Calculated properties

## TiHf₂N [Immm, orthorhombic]
PET-MAD-S 1.6 (machine-learned potential) results
volume: 16 Å³/atom